Simulation summary

Crystal	Case	Theory	Remark	log10 k_fwd (k_fwd in s⁻¹, adsorbed reactant) at 250 °C
bare TiN(100)	reaction [C4H7O]* + RuCp2 → C5H5* + [C4H7O]Ru(C5H5)* (RuCp2 = bis(cyclopentadienyl)ruthenium) at a full inhibitor layer of butanal (bound by butanal → C4H7O* + ½ H2; 5.6 per nm²), 1.78 nm² cell, gas at 10 Pa	transition-state theory on rev-vdW-DF2//r²SCAN+rVV10	not checked against measurements; from a constrained structure, not a true saddle; its electronic state is in doubt; with estimated vibrations	-42.2